First-principles data

CuAl2SbSe2 in I-4m2 | MS-B86bl | electron effective mass: 0.13 m0
SrSnHf2O6 in P4/mmm | rev-vdW-DF2 (remark: doubtful) | electron effective mass: 0.88 m0
C7Br9N in Fdd2 | MS1 (remark: doubtful) | electron effective mass: 3.55 m0
Rb2MgBr2Cl2 in I4/mmm, same cell size and shape as Cs2MgBr2Cl2 | r2SCAN | electron effective mass: 0.39 m0
Ga5AlP2As4 in Pmm2, +5.4% shear strain between [010] and [001] | PBEsol | electron effective mass: 0.16 m0
CdAs2 in I4122, (100)-plane biaxial strain: -1.6% | PBEsol (remark: doubtful: the gap is so narrow that the bands may be inverted) | electron effective mass: 0.09 m0; vs lab value: unstrained CdAs2 (I4122): electron mass = 0.2 m_e
C2H6Br5SeTa in Cmc21 | HSE06+D3(BJ) (remark: doubtful) | electron effective mass: 3.28 m0
C2HgN2Se2 in C2/m, at 0.5 GPa | TM | electron effective mass: 0.69 m0
C4H6Cl10Si4 in P-1 | LDA | electron effective mass: 0.76 m0
BeCd3TeS3 in Amm2 | SCAN | electron effective mass: 0.17 m0
C18H4Cl4N4S4 in P-1, at 2 GPa | LDA (remark: doubtful) | electron effective mass: 0.91 m0
ilmenite AgSbO3 | r2SCAN | electron effective mass: 0.25 m0